First-principles data

Compound	Symmetry	Method	E_f [eV atom⁻¹]
LiPaTiSe4	#74	r2SCAN+rVV10	-1.47
BiAlRuO6	#102	DFT-r2SCAN	-1.66